| Compound | Space group | Theory | Result |
|---|---|---|---|
| monoclinic La5Zn5Ga2 | C2/m | DFT (r2SCAN) | ε_2 at 0.5 eV excluding the intraband (Drude) term 88; ε_2 at 0.75 eV excluding the intraband (Drude) term 51; ε_2 at 1 eV excluding the intraband (Drude) term 32; ε_2 at 1.25 eV excluding the intraband (Drude) term 27; ε_2 at 1.5 eV excluding the intraband (Drude) term 22; ε_2 at 2 eV excluding the intraband (Drude) term 20 |
| orthorhombic HfZr2N | Immm | DFT (r2SCAN) | ε_2 at 3 eV excluding the intraband (Drude) term 12; ε_2 at 5 eV excluding the intraband (Drude) term 6.5 |
| rhombohedral BaMgPdAl | R3m | DFT (r2SCAN) | ε_2 at 0.5 eV excluding the intraband (Drude) term 46; ε_2 at 0.75 eV excluding the intraband (Drude) term 34; ε_2 at 1 eV excluding the intraband (Drude) term 23; ε_2 at 1.25 eV excluding the intraband (Drude) term 15; ε_2 at 1.5 eV excluding the intraband (Drude) term 13; ε_2 at 2 eV excluding the intraband (Drude) term 5.8 |
| Ti5Si3B | P63/mcm | DFT (r2SCAN) | ε_2 at 0.5 eV excluding the intraband (Drude) term 40; ε_2 at 0.75 eV excluding the intraband (Drude) term 34; ε_2 at 1 eV excluding the intraband (Drude) term 30; ε_2 at 1.25 eV excluding the intraband (Drude) term 18; ε_2 at 1.5 eV excluding the intraband (Drude) term 17; ε_2 at 2 eV excluding the intraband (Drude) term 21 |
| orthorhombic Y2NiPt | Amm2 | DFT (r2SCAN) | ε_2 at 0.5 eV excluding the intraband (Drude) term 33; ε_2 at 0.75 eV excluding the intraband (Drude) term 32; ε_2 at 1 eV excluding the intraband (Drude) term 26; ε_2 at 1.25 eV excluding the intraband (Drude) term 29; ε_2 at 1.5 eV excluding the intraband (Drude) term 26; ε_2 at 2 eV excluding the intraband (Drude) term 18 |
| Hf3Zr3AlSb2 | P-62m | DFT (r2SCAN) | ε_2 at 3 eV excluding the intraband (Drude) term 14; ε_2 at 5 eV excluding the intraband (Drude) term 8.5 |
| YCoRh2C | P4/mmm | DFT (r2SCAN) | ε_2 at 3 eV excluding the intraband (Drude) term 13; ε_2 at 5 eV excluding the intraband (Drude) term 10 |
| tetragonal Nb3B2 | P4/mbm | DFT (r2SCAN) | ε_2 at 0.5 eV excluding the intraband (Drude) term 39; ε_2 at 0.75 eV excluding the intraband (Drude) term 35; ε_2 at 1 eV excluding the intraband (Drude) term 37; ε_2 at 1.25 eV excluding the intraband (Drude) term 37; ε_2 at 1.5 eV excluding the intraband (Drude) term 30; ε_2 at 2 eV excluding the intraband (Drude) term 24 |
| ScNi4Ga | Cmmm | DFT (r2SCAN) | ε_2 at 0.5 eV excluding the intraband (Drude) term 100; ε_2 at 0.75 eV excluding the intraband (Drude) term 51; ε_2 at 1 eV excluding the intraband (Drude) term 40; ε_2 at 1.25 eV excluding the intraband (Drude) term 31; ε_2 at 1.5 eV excluding the intraband (Drude) term 25; ε_2 at 2 eV excluding the intraband (Drude) term 19 |
| tetragonal MgZr2Co2 | P4/mbm | DFT (r2SCAN) | ε_2 at 0.5 eV excluding the intraband (Drude) term 62; ε_2 at 0.75 eV excluding the intraband (Drude) term 48; ε_2 at 1 eV excluding the intraband (Drude) term 39; ε_2 at 1.25 eV excluding the intraband (Drude) term 32; ε_2 at 1.5 eV excluding the intraband (Drude) term 26; ε_2 at 2 eV excluding the intraband (Drude) term 24 |
| Zr | P63/mmc | DFT (r2SCAN) | ε_2 at 3 eV excluding the intraband (Drude) term 16; ε_2 at 5 eV excluding the intraband (Drude) term 8.5 |
| tetragonal Mg6ZnIn | P4/mmm | DFT (r2SCAN) | ε_2 at 0.5 eV excluding the intraband (Drude) term 121; ε_2 at 0.75 eV excluding the intraband (Drude) term 41; ε_2 at 1 eV excluding the intraband (Drude) term 50; ε_2 at 1.25 eV excluding the intraband (Drude) term 56; ε_2 at 1.5 eV excluding the intraband (Drude) term 27; ε_2 at 2 eV excluding the intraband (Drude) term 10 |